1. ordered Ba0.5Sr0.5CO3 in C2/c: r²SCAN single-axis rms displacement u_rms (Ba, 298 K) 0.098 Å, single-axis rms displacement u_rms (Sr, 298 K) 0.092 Å, single-axis rms displacement u_rms (C, 298 K) 0.098 Å, single-axis rms displacement u_rms (O, 298 K) 0.124 Å
2. CaRu2Ge2 in I4/mmm: r²SCAN single-axis rms displacement u_rms (Ca, 298 K) 0.098 Å, single-axis rms displacement u_rms (Ru, 298 K) 0.067 Å, single-axis rms displacement u_rms (Ge, 298 K) 0.072 Å
3. CoPd2 in Immm: r²SCAN single-axis rms displacement u_rms (Co, 298 K) 0.081 Å, single-axis rms displacement u_rms (Pd, 298 K) 0.075 Å
4. CoGeO3 in C2/c: r2SCAN+U single-axis rms displacement u_rms (Co, 298 K) 0.074 Å, single-axis rms displacement u_rms (Ge, 298 K) 0.064 Å, single-axis rms displacement u_rms (O, 298 K) 0.079 Å
5. Lu2Si2O7 in P4_32_12: r²SCAN single-axis rms displacement u_rms (Lu, 298 K) 0.061 Å, single-axis rms displacement u_rms (Si, 298 K) 0.059 Å, single-axis rms displacement u_rms (O, 298 K) 0.078 Å
6. anti-CdCl2-type Cs2O: r2SCAN+rVV10 single-axis rms displacement u_rms (Cs, 298 K) 0.169 Å, single-axis rms displacement u_rms (O, 298 K) 0.194 Å
7. In4Sn3O12 in P1: r²SCAN single-axis rms displacement u_rms (In, 298 K) 0.069 Å, single-axis rms displacement u_rms (Sn, 298 K) 0.064 Å, single-axis rms displacement u_rms (O, 298 K) 0.082 Å
8. MgFe2PdO6 in R3: r2SCAN+U single-axis rms displacement u_rms (Mg, 298 K) 0.069 Å, single-axis rms displacement u_rms (Fe, 298 K) 0.063 Å, single-axis rms displacement u_rms (Pd, 298 K) 0.050 Å, single-axis rms displacement u_rms (O, 298 K) 0.070 Å
9. natrotantite (Na2Ta4O11): r²SCAN single-axis rms displacement u_rms (Na, 298 K) 0.140 Å, single-axis rms displacement u_rms (Ta, 298 K) 0.065 Å, single-axis rms displacement u_rms (O, 298 K) 0.084 Å
10. AgHgSI in P2_12_12_1: r2SCAN+rVV10 single-axis rms displacement u_rms (Ag, 298 K) 0.238 Å, single-axis rms displacement u_rms (Hg, 298 K) 0.186 Å, single-axis rms displacement u_rms (S, 298 K) 0.171 Å, single-axis rms displacement u_rms (I, 298 K) 0.173 Å
11. BiZn2ScO6 in R3: r²SCAN single-axis rms displacement u_rms (Bi, 298 K) 0.060 Å, single-axis rms displacement u_rms (Zn, 298 K) 0.088 Å, single-axis rms displacement u_rms (Sc, 298 K) 0.069 Å, single-axis rms displacement u_rms (O, 298 K) 0.083 Å
12. SrCaAs2 in P-62m: r2SCAN+rVV10 single-axis rms displacement u_rms (Sr, 298 K) 0.094 Å, single-axis rms displacement u_rms (Ca, 298 K) 0.097 Å, single-axis rms displacement u_rms (As, 298 K) 0.096 Å
13. CaSnO3 in Pnma: r²SCAN single-axis rms displacement u_rms (Ca, 298 K) 0.081 Å, single-axis rms displacement u_rms (Sn, 298 K) 0.054 Å, single-axis rms displacement u_rms (O, 298 K) 0.081 Å
14. SrCaF4 in R-3m: r²SCAN single-axis rms displacement u_rms (Sr, 298 K) 0.080 Å, single-axis rms displacement u_rms (Ca, 298 K) 0.086 Å, single-axis rms displacement u_rms (F, 298 K) 0.100 Å
15. ordered GeSe0.5S0.5 in P2_1/m: r2SCAN+rVV10 single-axis rms displacement u_rms (Ge, 298 K) 0.120 Å, single-axis rms displacement u_rms (Se, 298 K) 0.114 Å, single-axis rms displacement u_rms (S, 298 K) 0.114 Å
16. LaAgMgTe3 in P2_1/m: r2SCAN+rVV10 single-axis rms displacement u_rms (Ag, 298 K) 0.137 Å, single-axis rms displacement u_rms (La, 298 K) 0.102 Å, single-axis rms displacement u_rms (Mg, 298 K) 0.129 Å, single-axis rms displacement u_rms (Te, 298 K) 0.107 Å
17. Ca4GeSe5 in I4: r2SCAN+rVV10 single-axis rms displacement u_rms (Ca, 298 K) 0.099 Å, single-axis rms displacement u_rms (Ge, 298 K) 0.137 Å, single-axis rms displacement u_rms (Se, 298 K) 0.097 Å
18. ZrP2S6 in P4_2/m: r²SCAN single-axis rms displacement u_rms (Zr, 298 K) 0.106 Å, single-axis rms displacement u_rms (P, 298 K) 0.106 Å, single-axis rms displacement u_rms (S, 298 K) 0.128 Å
19. Ca4VF10 in C2/m: r2SCAN+U single-axis rms displacement u_rms (Ca, 298 K) 0.080 Å, single-axis rms displacement u_rms (V, 298 K) 0.080 Å, single-axis rms displacement u_rms (F, 298 K) 0.096 Å
20. CaLa2S4 in I-42d: r²SCAN single-axis rms displacement u_rms (Ca, 298 K) 0.111 Å, single-axis rms displacement u_rms (La, 298 K) 0.085 Å, single-axis rms displacement u_rms (S, 298 K) 0.093 Å
21. Cs2KBP2 in C2/m: r2SCAN+rVV10 single-axis rms displacement u_rms (Cs, 298 K) 0.188 Å, single-axis rms displacement u_rms (K, 298 K) 0.191 Å, single-axis rms displacement u_rms (B, 298 K) 0.154 Å, single-axis rms displacement u_rms (P, 298 K) 0.181 Å
22. YZr5O12 in P1: r²SCAN single-axis rms displacement u_rms (Y, 298 K) 0.067 Å, single-axis rms displacement u_rms (Zr, 298 K) 0.062 Å, single-axis rms displacement u_rms (O, 298 K) 0.080 Å
23. Ca10(AsO4)6Se in P-3: r²SCAN single-axis rms displacement u_rms (Ca, 298 K) 0.097 Å, single-axis rms displacement u_rms (As, 298 K) 0.078 Å, single-axis rms displacement u_rms (O, 298 K) 0.116 Å, single-axis rms displacement u_rms (Se, 298 K) 0.105 Å
24. GaCr(BO3)2 in R-3: r2SCAN+U single-axis rms displacement u_rms (Ga, 298 K) 0.056 Å, single-axis rms displacement u_rms (Cr, 298 K) 0.051 Å, single-axis rms displacement u_rms (B, 298 K) 0.061 Å, single-axis rms displacement u_rms (O, 298 K) 0.064 Å
25. langasite-type Ba3Ga3TaSi2O14: r²SCAN single-axis rms displacement u_rms (Ba, 298 K) 0.085 Å, single-axis rms displacement u_rms (Ga, 298 K) 0.072 Å, single-axis rms displacement u_rms (Ta, 298 K) 0.069 Å, single-axis rms displacement u_rms (Si, 298 K) 0.071 Å, single-axis rms displacement u_rms (O, 298 K) 0.097 Å
26. Ba3Al10GeO20 in C2/m: r²SCAN single-axis rms displacement u_rms (Ba, 298 K) 0.087 Å, single-axis rms displacement u_rms (Al, 298 K) 0.064 Å, single-axis rms displacement u_rms (Ge, 298 K) 0.056 Å, single-axis rms displacement u_rms (O, 298 K) 0.080 Å
27. SrZrTeO6 in P-31c: r²SCAN single-axis rms displacement u_rms (Sr, 298 K) 0.093 Å, single-axis rms displacement u_rms (Zr, 298 K) 0.085 Å, single-axis rms displacement u_rms (Te, 298 K) 0.070 Å, single-axis rms displacement u_rms (O, 298 K) 0.095 Å
28. Mg6GaO8 in Fm-3m: r²SCAN single-axis rms displacement u_rms (Mg, 298 K) 0.069 Å, single-axis rms displacement u_rms (Ga, 298 K) 0.059 Å, single-axis rms displacement u_rms (O, 298 K) 0.067 Å
29. SrAg2 in Imma: r²SCAN single-axis rms displacement u_rms (Sr, 298 K) 0.116 Å, single-axis rms displacement u_rms (Ag, 298 K) 0.125 Å
30. C4H8MnN2O6 in C2/c: r2SCAN+U+rVV10 single-axis rms displacement u_rms (N, 298 K) 0.187 Å, single-axis rms displacement u_rms (H, 298 K) 0.245 Å, single-axis rms displacement u_rms (Mn, 298 K) 0.129 Å, single-axis rms displacement u_rms (C, 298 K) 0.161 Å, single-axis rms displacement u_rms (O, 298 K) 0.168 Å
31. Zn3Al2Se6 in R3: r²SCAN single-axis rms displacement u_rms (Zn, 298 K) 0.117 Å, single-axis rms displacement u_rms (Al, 298 K) 0.103 Å, single-axis rms displacement u_rms (Se, 298 K) 0.102 Å
32. ordered MgSn0.5Si0.5N2 in I-42m: r²SCAN single-axis rms displacement u_rms (Mg, 298 K) 0.068 Å, single-axis rms displacement u_rms (Sn, 298 K) 0.060 Å, single-axis rms displacement u_rms (Si, 298 K) 0.057 Å, single-axis rms displacement u_rms (N, 298 K) 0.066 Å